Computed values

1. Rh(cyclo[C(CH2)CHCHCHCH]) adspecies on the (111) surface of rhodium: optB88-vdW//rev-vdW-DF2 (remark: the same calculation in rev-vdW-DF2 missed its lab check) formation energy relative to Rh(s), CH4(g) and H2(g) 5.75 eV
2. N on O's site in amorphous In-Ga-Zn oxide (In:Ga:Zn = 5:1:6), at an O site originally bonded to Zn at 1.97 Å, In at 2.05 Å, In at 2.12 Å, Zn at 2.33 Å, Fermi level at the conduction band minimum, against ½N2 and ½O2: DD-PBE0 (remark: a learned potential made the glass; not checked against measurements, and a related check on crystals missed; one site in one model) ΔE_f (charge +1) 5.54 eV, ΔE_f (charge -1) 3.59 eV
3. three-step thermal ALD of NiSi2 with Ni(PF3)4, Si2Cl6 and H2 pulses, in that order, on Si-terminated NiSi2(111), doses: 10 Pa for 2 s then 100 Pa for 10 s then 100 Pa for 10 s, with 5 s purges: a mean-field microkinetic model on optB88-vdW//rev-vdW-DF2 (worse than guessing on published processes) (remark: this model missed its lab check; no growth of NiSi2; that may be false, as this functional puts deposition too far uphill; not yet steady) net areal density of Ni atoms added per cycle at 300 °C 0.00 atoms/nm², net areal density of Si atoms added per cycle at 300 °C -0.0074 atoms/nm²
4. α-quartz SiO2 (P3221), Re on Si's site, in its lowest form at each charge: r2SCAN (remark: not checked against measurements) V_rel (q = 0) 13.4 Å³
5. HfO2, tetragonal, S.G. P42/nmc, 6.25% of cation sites occupied by Ce, Hf30Ce2O64 SQS supercell, one configuration, matched to the polar phase's (001) plane at -3% biaxial strain, own lowest-energy orientation: r²SCAN+rVV10 (remark: this method missed its lab check; functionals disagree widely) average low-frequency dielectric constant at constant strain 50.9, through-thickness static dielectric constant κ at constant strain, for a film with its fourfold axis along the normal 17.6, minimum principal value of the static relative permittivity tensor at fixed strain 17.6, intermediate principal low-frequency dielectric constant at constant strain, ionic plus electronic 56.8, greatest principal value of the static relative permittivity tensor at zero strain change 78.2
6. transition state of the gas-phase oxidative addition Ru(PhEt) + H2O → RuH(PhEt)(OH), triplet path; PhEt: ethylbenzene: ωB97X-D3(BJ) r(O–H) for the bond being broken 1.42 angstrom, Mayer bond order for the O-H bond being cleaved 0.34, length of the forming Ru–O bond 2.09 angstrom, Mayer bond order between the bond-forming Ru and O atoms 0.55, length of the forming Ru–H bond 1.64 angstrom, Mayer bond order between the bond-forming Ru and H atoms 0.61
7. gas-phase reaction MgCp2 + HF → MgCpF + CpH: PBE0-D3(BJ) (remark: not checked against measurements) ΔrH(298 K) -18.6 kJ/mol, entropy change of the reaction at 298 K and 1 bar 33 J/(mol K)
8. an isolated pair of neutral C and W atoms, lowest electronic state found, head-on collision, by centre-of-mass energy: scalar-relativistic MP2 (remark: not checked against measurements) classical turning point at 300 eV 0.638 angstrom, classical turning point at 1000 eV 0.4383 angstrom, classical turning point at 3000 eV 0.2916 angstrom